Sr₀.₉₀₅Ba₀.₀₉₅TiO₃ in Pm-3m, disordered solid solution by HSE06 → bandgap calculated with spin–orbit coupling (SOC) 3.53 eV, calculated minimum direct band gap 3.99 eV, calculated bowing parameter b of the energy gap -2.53 eV
monoclinic La₂O₂(SO₄) in C2/c, (0 0 1) surface, La termination above O, from the bulk band edges by r2SCAN → electron affinity -0.03 eV
ZnSe in F-43m, Al migration by the interstitial mechanism, zinc-blende, charge +1 by r2SCAN → energy barrier for three-dimensional migration 1.01 eV
Ba3BiO6 in P21/c, (010) surface, ending in O over O and BaO by r2SCAN → outward displacement of the outermost O atoms relative to the slab centre -0.53 Å
rhombohedral Y₄Ag₂GaAl(11-20) surface in R-3m, Y₄Ag₂GaAl termination above Y₄Ag₂GaAl by r2SCAN → vacuum work function 3.56 eV
Cs2PtC2 in P-3m1, self-trapped hole by r2SCAN (remark: no self-trapped carrier was found) → polaron binding energy 0.00 eV
hexagonal La2O3 in P-3m1, Si on La's site next to interstitial H by HSE06 → binding energy Eb for (Si_La-Hᵢ)²⁺ formed from Si_La¹⁺ + Hᵢ¹⁺ (energy cost of separating the pair) 0.77 eV, binding energy Eb for (Si_La-Hᵢ)⁰ formed from Si_La¹⁺ + Hᵢ¹⁻ (energy cost of separating the pair) 0.35 eV, binding energy Eb for (Si_La-Hᵢ)²⁻ formed from Si_La¹⁻ + Hᵢ¹⁻ (energy cost of separating the pair) 0.20 eV
cubic HoAuSn in F-43m, v_Ho⁰, Ho-rich by r2SCAN → unrelaxed defect formation energy 3.96 eV
(Ga₀.₈₇₅Rh₀.₁₂₅)₂Se₃ in Cc, disordered solid solution by HSE06 → calculated VBM–CBM gap 0.73 eV
tetragonal Ba₂NiF₆(1 0 1) surface in I4/mmm, a half-occupied layer of F termination above Ba, from the bulk band edges by r2SCAN+U → ionization energy 7.23 eV
Ga4AlSb5 in R3m, O on Sb's site, site 3a at 0 0 0.85, in the growth that favours it most by r2SCAN+rVV10 with HSE06 band edges → formation energy at the VBM for charge state +1 3.93 eV, formation energy at the VBM for charge state 0 4.30 eV, formation energy at the VBM for charge state -1 4.44 eV, formation energy at the VBM for charge state -2 5.52 eV, formation energy at the VBM for charge state -3 6.64 eV
cubic MnAl₁₂(3 1 0) surface in Im-3, Al termination above 2 Al by r2SCAN → surface formation energy 1.16 J m-2
orthorhombic Sc₃ZrN₄ in Cmmm by r2SCAN → formation enthalpy -2.16 eV atom⁻¹
tetragonal La₂Rh₃IrGe₄(1 0 1) surface in P-4m2, 2 La termination above RhIr and, on the other side, 2 Rh termination above 2 Ge by r2SCAN → surface energy averaged over both terminations 1.49 J m-2, isotropic part of the mean tensile surface stress 1.2 N/m
monoclinic Ag₂HgGeTe₃S(0 1 0) surface in Cm, Te termination above Ag, from the bulk band edges by HSE06 → ionization energy 5.77 eV
trigonal TmAcWO₆ in P312, Mn_W by r2SCAN with HSE06 band edges → PL FWHM (300 K, electron capture, initial charge -1) 0.59 eV
tetragonal AlCrSbO₆(1 0 0) surface in P4₂nm, 3 O termination above AlCrSb, from the bulk band edges by HSE06 → electron affinity 6.80 eV
monoclinic RhSbTe₄ in P2/m by r2SCAN+rVV10 → ionisation energy I of the free-standing layer 5.06 eV, E_vac − E_CBM (monolayer) 5.00 eV, layer height h from lowest to highest nucleus 3.29 Å, interlayer distance in the bulk crystal 5.51 Å, shortest interlayer contact 3.23 Å
tetragonal Ba₃GeO₅(1 0 1) surface in P4/ncc, a half-occupied layer of O termination above O, O, Ba₂O, O, Ba₂Ge₂, O, Ba₂O, O, O, 2 O and O by r2SCAN → filled surface-state level above Ev 0.14 eV, onset of empty surface states below the bulk CB edge 0.67 eV, directionally averaged tensile surface stress 0.3 N/m
wurtzite BeO in P63mc, F on O's site by PBE0 → metastable (1+/0) thermodynamic transition level above the valence band edge 8.62 eV, metastable (0/1−) thermodynamic transition level above the valence band edge 7.77 eV, metastable (1−/2−) thermodynamic transition level above the valence band edge 9.81 eV
hexagonal Sr₃GaN₃ in P6₃/m, Gd_Sr by r2SCAN with HSE06 band edges (remark: 4f levels left out) → (1+/0) thermodynamic transition level above the valence band edge 1.41 eV, (1+/0) thermodynamic transition level below the conduction band edge 0.02 eV
orthorhombic La₃Mn₄Sn₄(0 0 1) surface in Immm, a half-occupied layer of LaSn₂ termination above La by r2SCAN → vacuum work function 3.90 eV
NaNdTiO4 in P4/nmm, Nd on Na's site, in the growth that favours it most by r2SCAN with HSE06 band edges (remark: further charges may be stable; The perfect crystal gains by a distortion that a defect or a carrier set off in another calculation, so it is probably unstable at 0 K, and these numbers are for the undistorted form) → formation energy with the Fermi level at midgap -3.06 eV
orthorhombic BaSr₂O₃ in Immm, Li_Sr, at the chemical potential limit most favorable to the defect by r2SCAN with HSE06 band edges (remark: further charges may be stable) → formation energy with the Fermi level at midgap 0.28 eV